At the vdW-DF-cx level, Ba2AuCu in Fm-3m (on the lattice of Ca2AuCu) shows a lowest optical phonon at the zone centre (negative if imaginary) of 100.7 cm⁻¹.

According to DD-RSH-CAM, K<sub>2</sub>SSb<sub>2</sub>SeTe<sub>2</sub> in No. 1 has a computed smallest direct gap of 1.968 eV.

At the PET-OMat-S+D3(BJ) (machine-learned potential) level, GaScInN3 in Imm2 shows a volume of 11.2 Å³ per atom.

At the HSE level, Ge<sub>7</sub>Si<sub>3</sub> in No. 160 shows a computed smallest direct gap of 1.141 eV.

At the HSE level, In3AlP3Sb in R3m shows a computed band gap of 1.00 eV.

At the MACE-MPA-0 (machine-learned potential) level, InAl2BSb4 in R3m shows a bulk modulus of 52 GPa.

According to r2SCAN-L, Ti<sub>5</sub>Zn in No. 187 (lattice fixed to that of MgTi<sub>5</sub>) has a density of states within about 0.2 eV of the Fermi level of 0.989 states/eV per atom.

According to PET-OMat-S (machine-learned potential), spinel MgO<sub>4</sub>Ti<sub>2</sub> ((110) in-plane biaxial strain of +3%) has an energy relative to the unstrained cell of 14.45 meV/atom and a mean in-plane stress, positive in tension of 6.983 GPa.

According to PET-MAD-S 1.6 (machine-learned potential), Al<sub>3</sub>AsP<sub>2</sub> in No. 119 (P = 1 GPa) has a volume of 21.0 Å³ per atom.

According to MACE-MPA-0 (machine-learned potential), Ba<sub>2</sub>O<sub>9</sub>SrTi<sub>3</sub> in No. 156 has a bulk modulus of 112 GPa.

According to GGA-PBEsol, CuTiZr in No. 123 has a formation energy of -0.11 eV per atom.

According to r²SCAN, Hf<sub>2</sub>O<sub>8</sub>TiZr in No. 71 has a volume of 12.1 Å³ per atom.

According to TASK, cubic BaNbO<sub>3</sub> has a density of states within about 0.4 eV of the Fermi level of 0.249 states/eV per atom.

At the r²SCAN level, CuMg<sub>4</sub>Zn in No. 97 shows a density of states within about 0.4 eV of the Fermi level of 0.329 states/eV per atom.

According to r²SCAN, ClN<sub>3</sub>Sr in No. 11 has a formation energy of -1.03 eV per atom.

According to rev-vdW-DF2, AgO<sub>3</sub>Ta in No. 12 ((010) in-plane biaxial strain of -0.8%) has a computed band gap of 1.87 eV.

According to PET-MAD-S 1.6 (machine-learned potential), CaKP in No. 129 has a lowest optical phonon at the zone centre (negative if imaginary) of 60.34 cm⁻¹.

At the GGA-PBEsol level, GaPdRuZr in No. 216 shows a formation energy of -0.61 eV per atom.

At the DFT-LDA level, S<sub>4</sub>Te<sub>2</sub>Zr<sub>3</sub> in No. 156 shows a density of states within about 0.2 eV of the Fermi level of 0.285 states/eV per atom.

According to MS0, RbInGeBr6 in P312 has a computed smallest direct gap of 2.832 eV.

At the HSE level, C<sub>2</sub>InNb<sub>4</sub>Se in No. 187 shows a density of states within about 0.2 eV of the Fermi level of 0.315 states/eV per atom.

According to r2SCAN+rVV10, V<sub>4</sub>WZr in No. 216 has a volume of 15.1 Å³ per atom.

According to DFT-LDA, antiperovskite Ca3SnO in Pm-3m (remark: without LO-TO splitting) has a highest zone-center phonon frequency of 319 cm⁻¹.

According to r²SCAN, MgAg2SnSe4 in I-42m (+1% biaxial strain in the (100) plane) (remark: without LO-TO splitting) has a highest zone-center phonon frequency of 281 cm⁻¹.

According to DFT-LDA, CoMn<sub>2</sub>Zn in No. 99 has a density of states within about 0.2 eV of the Fermi level of 1.138 states/eV per atom, a mean Fermi velocity of 1.529 10⁵ m/s, a spin polarisation near the Fermi level of 17.59 % and a largest spin moment on one atom of 3.092 μB.

At the GGA-PBEsol level, Fe<sub>4</sub>HfTi in No. 216 (remark: doubtful; without LO-TO splitting) shows a highest zone-center phonon frequency of 389 cm⁻¹.

At the r2SCAN+D3(BJ)-ATM level, C<sub>3</sub>SiTiV in No. 156 (P = 3 GPa) shows a density of states within about 0.2 eV of the Fermi level of 0.392 states/eV per atom.

At the rVV10 level, GeS<sub>4</sub>Se<sub>2</sub>V<sub>2</sub> in No. 164 (remark: without LO-TO splitting) shows a highest zone-center phonon frequency of 385 cm⁻¹.

At the r2SCAN+rVV10 level, Ga<sub>4</sub>IrRu<sub>3</sub> in No. 229 shows a density of states within about 0.4 eV of the Fermi level of 0.659 states/eV per atom.

At the HSE level, OSb<sub>2</sub>Sr<sub>5</sub>Te in No. 123 shows a formation energy of -1.73 eV per atom.

At the PET-MAD-S 1.6 (machine-learned potential) level, Cd<sub>2</sub>GeP<sub>4</sub>Si in No. 82 shows a bulk modulus of 73 GPa.

At the GGA-PBEsol level, Ti3GeTe8 in P2 shows a formation energy of -0.44 eV per atom.